First-principles data

When Co2 Cu1 Ni2 [R3m, rhombohedral] (ε_biax = -0.75% in the (0001) plane) is calculated with DFT-PBEsol, the net magnetic moment is 0.84 μB/atom.